- Tl₂MnCl₅ [P4/mmm, no. 123]: r²SCAN+U V/N 29.3 Å³/atom